[r2SCAN+rVV10] BiCa2Cs2Sb [P4mm]: energy separation ΔE to the next valence band = 0.00 eV
[r²SCAN] AlCa2NbO6 [P2_1/c]: Bader partial charge averaged over Ca sites = 1.60 e, Bader partial charge averaged over Al sites = 2.60 e, Bader partial charge averaged over Nb sites = 2.85 e, Bader partial charge averaged over O sites = -1.44 e
[r²SCAN] Ca2CuLa2O12Ti3 [P4/mmm]: shortest Ti–O distance = 1.76 angstrom, shortest Cu–O distance = 1.91 angstrom, shortest Ca–O distance = 2.45 angstrom, shortest La–O distance = 2.54 angstrom
[r²SCAN] Ti3O5(SeO3) [P1]: mean atomic volume = 13.0 A^3/atom